Computed values

| crystal | functional | remark | inverse interfacial capacitance density in the optical limit [m²/F] | extra SiO₂-equivalent thickness with electronic screening only [Å] |
|---|---|---|---|---|
| Fm-3m ZrO2(111), distorted by relaxation, on Fm-3m Pd(111) | r²SCAN+rVV10 | an idealized interface; this method failed its lab check | 0.1 | 0.0 |